Calculated properties

| Formula | Symmetry | Case | Functional | Remark | Wavenumber of the lowest-lying optical phonon at the Brillouin zone centre (negative if imaginary) [cm^-1] |
|---|---|---|---|---|---|
| tetragonal In<sub>2</sub>PAs | #115 | - | DFT (PBEsol) | - | 56.00 |
| chalcopyrite copper gallium selenide | - | pressurized to 4 GPa | PET-OMat-S (machine-learned potential) | - | 50.79 |
| tetragonal Hf<sub>3</sub>CaBa<sub>2</sub>O<sub>9</sub> | #123 | - | MACE-MPA-0 (machine-learned potential) | - | -131.0 |
| trigonal InAuBaAs<sub>2</sub> | #156 | +3% strain along the [0001] axis, no transverse cell relaxation | DFT (PBEsol) | - | 38.25 |
| ordered In0.5Ga0.25Al0.25Sb | #160 | - | DFT (PBEsol) | - | 29.89 |
| TlGaPAs | Pmm2 | +1.5% biaxial strain in the (001) plane | DFT (PBEsol) | - | 49.57 |
| rhombohedral LiSbTe<sub>2</sub> | #166 | - | PET-OMAD-S (machine-learned potential) | - | 51.82 |
| trigonal GaInSb<sub>2</sub> | #156 | under uniaxial strain of -1% in the [11-20] direction | DFT (PBEsol) | - | 29.22 |
| trigonal elemental selenium | #154 | - | r2SCAN meta-GGA | - | 92.92 |
| orthorhombic SnSiO<sub>4</sub> | #65 | +1.6% biaxial strain parallel to (001) | DFT (PBE) | - | 149.0 |
| SnS2 | - | sheet, +4% uniaxial strain along a shortest lattice vector, other dimensions held | DFT (PBEsol) | - | 184.4 |
| orthorhombic Sc<sub>5</sub>GaN<sub>6</sub> | #38 | - | PET-MAD-S 1.6 (machine-learned potential) | - | -50.21 |
| Fe2RuNiB2 | Fmm2 | - | PET-OMat-S (machine-learned potential) | - | -115.5 |
| monoclinic MgNaHI<sub>2</sub> | #10 | - | SevenNet-0+D3(BJ) (machine-learned potential) | - | 40.39 |
| rhombohedral AlInSc<sub>2</sub>O<sub>6</sub> | #146 | - | MACE-MPA-0 (machine-learned potential) | - | 165.3 |
| TaN | P63/mmc | -4.5% biaxial strain in the (0001) plane | PET-OMat-S (machine-learned potential) | - | 132.7 |
| rhombohedral CoMnV<sub>2</sub>As<sub>2</sub> | #160 | - | PET-OMat-S (machine-learned potential) | - | 132.2 |
| Bi2Te2S | R-3m | +2.4% biaxial strain in the (0001) plane | PBEsol+D3(BJ) | - | 47.20 |
| trigonal ZnHgSe<sub>2</sub> | #164 | - | PBEsol+D3(BJ) | - | 10.93 |
| Ba2HgCoO4 | P4/mmm | - | PET-OMat-S (machine-learned potential) | - | 51.67 |
| BiAsSeTe2 | R3m | on the lattice of BiSbSeTe2 | PBE+D3(BJ) | - | 37.67 |
| monoclinic TaSbO<sub>5</sub> | #6 | - | MACE-MPA-0 (machine-learned potential) | doubtful | 26.52 |
| trigonal Ge<sub>7</sub>Si | #156 | under uniaxial strain of -2.25% in the [11-20] direction | DFT (PBEsol) | - | 47.18 |
| alpha-titanium | - | - | RPBE | - | 136.9 |
| monoclinic Al<sub>4</sub>PAs<sub>2</sub>Sb | #8 | lattice fixed to that of Ga<sub>4</sub>PAs<sub>2</sub>Sb | DFT (PBE) | - | 64.01 |
| monoclinic CrHf<sub>2</sub>Ta<sub>3</sub>Sb<sub>2</sub> | #6 | - | SevenNet-0 (machine-learned potential) | - | 79.62 |
| γ-cuprous bromide | - | +3% biaxial strain parallel to (001) | DFT (PBEsol) | - | 129.7 |
| Co4GeSi3 | R3 | at 4 GPa | DFT-LDA | - | 191.0 |
| tetragonal TiHfPb<sub>2</sub>O<sub>6</sub> | #99 | - | MACE-MPA-0 (machine-learned potential) | - | -93.07 |
| tetragonal NbZrSr<sub>2</sub>O<sub>6</sub> | #123 | - | SevenNet-l3i5 (machine-learned potential) | - | -128.0 |
| double perovskite barium yttrium niobate | - | +1.8% [110]/[001] shear strain | DFT (PBEsol) | - | -105.3 |
| orthorhombic Al<sub>2</sub>InAs<sub>2</sub>Sb | #44 | lattice fixed to that of GaAl<sub>2</sub>As<sub>2</sub>Sb | DFT (PBEsol) | - | 40.51 |